DFT results

Within r²SCAN+DMFT on the frontier bands at 760 K with U = 3.8 eV and J = 0.53 eV, paramagnetic, rhombohedral NaTiSe$_{2}$ in R$\bar{3}$m (u: 3.8, j: 0.53, bands: r2scan, kelvin: 760) is found to have a long-time local moment m$_{z}$ (frontier-band DMFT, PM phase) of 1 Bohr magnetons.